Calculated properties

Gd$_{2}$Co$_{3}$Ga$_{9}$ [#63]
functional: r2SCAN
formation energy: -0.44 eV/atom

YInO$_{3}$ [#185]
functional: r2SCAN
formation energy: -2.86 eV/atom

RbSmS2 [R-3m]
functional: r2SCAN+rVV10
formation energy: -2.16 eV/atom

LaMg$_{3}$Ga$_{2}$ [#12]
functional: r2SCAN
formation energy: -0.41 eV/atom

W2Ir2PtB5 [Imm2]
functional: r2SCAN
formation energy: -0.35 eV/atom

CaScO(BO$_{3}$) [#62]
functional: r2SCAN
formation energy: -3.36 eV/atom

AuIn$_{3}$O$_{6}$ [#12]
functional: HSE06
formation energy: -1.21 eV/atom

orthorhombic perovskite BaUO$_{3}$
functional: r2SCAN
formation energy: -3.41 eV/atom
experiment: BaUO3 (phase not stated): formation enthalpy -1690 kJ/mol, or -3.5031 eV/atom (298.15 K)